DFT results

Task: estimate the DFT-LDA result for TiVP$_{2}$S$_{6}$ (space group C2) (remark: doubtful).
Answer: density of states N(E) averaged over approximately E$_{F}$ ± 0.2 eV 0.314 states/eV per atom, near-E$_{F}$ spin polarization -94.71 % and largest local magnetic moment (spin contribution) 2.055 μ_B

Q: What does rev-vdW-DF2 give for Bi$_{2}$SbGaTe$_{6}$ (space group Cm) (remark: doubtful)?
A: The density of states N(E) averaged over approximately E$_{F}$ ± 0.2 eV is 0.157 states/eV per atom.

Task: estimate the LDA (VWN) result for a freestanding sheet of NbSSe (space group R3m) (2-layer stack).
Answer: density of states N(E) averaged over approximately E$_{F}$ ± 0.2 eV 0.897 states/eV per atom

Task: estimate the WC result for HfZr3 (space group P63/mmc).
Answer: density of states N(E) averaged over approximately E$_{F}$ ± 0.2 eV 0.935 states/eV per atom

Q: What does GGA-PBE give for the (111) surface of Sr2CoH6 (space group Fm-3m) (8.6 Å film)?
A: The density of states N(E) averaged over approximately E$_{F}$ ± 0.2 eV is 0.278 states/eV per atom.

Q: What does PW91 give for a (10$\bar{1}$0)-oriented surface of TiCrSb$_{2}$ (space group P$\bar{3}$m1) (7.0 Å thick film)?
A: The density of states N(E) averaged over approximately E$_{F}$ ± 0.2 eV is 0.631 states/eV per atom, the near-E$_{F}$ spin polarization is -5.78 % and the largest local magnetic moment (spin contribution) is 3.048 μ_B.

Task: estimate the DFT-LDA result for a freestanding sheet of VNbS$_{4}$ (space group Pm) (1 layer thick).
Answer: density of states N(E) averaged over approximately E$_{F}$ ± 0.2 eV 0.858 states/eV per atom, near-E$_{F}$ spin polarization -14.40 % and largest local magnetic moment (spin contribution) 0.494 μ_B

Q: What does RPBE give for a (010)-oriented surface of orthorhombic NiGe (space group Pnma) (3.5 Å thick film)?
A: The density of states N(E) averaged over approximately E$_{F}$ ± 0.2 eV is 0.703 states/eV per atom.